Simulation summary

r2SCAN+rVV10 gives perovskite CaTiO3 with 1 K for Ca and 1 Ta for Ti in 8 formula units (one quasi-random cell, stress-free, space group P1) (remark: not checked against measurements) a mean tantalum–ligand distance of 1.975 Å, a minimum Ta bond distance d_min of 1.955 Å, an effective coordination number (ECoN) of Ta of 6, a maximum tantalum offset with respect to its site in the ideal structure of 0.05 Å and a maximum oxygen offset with respect to its site in the ideal structure of 0.49 Å.
r2SCAN+rVV10 gives perovskite SrTiO3 with 1 Na for Sr and 1 Ta for Ti in 8 formula units (one quasi-random cell, stress-free, space group Cm) (remark: not checked against measurements) a mean tantalum–ligand distance of 1.970 Å, a minimum Ta bond distance d_min of 1.935 Å, an effective coordination number (ECoN) of Ta of 6, a maximum tantalum offset with respect to its site in the ideal structure of 0.05 Å and a maximum oxygen offset with respect to its site in the ideal structure of 0.31 Å.